TlInAsBr [Fmmm], +2% biaxial strain in the (100) plane by DFT-PBEsol → mean atomic volume 29 Å³ per atom
CdHgSTe [P4/mmm], at 4.5 GPa by RPBE → mean atomic volume 24 Å³ per atom
CuSn₂GeO₄ [Cm] by rev-vdW-DF2 → mean atomic volume 15 Å³ per atom
AsVO4 [Cmcm] by DFT-PBE → mean atomic volume 12 Å³ per atom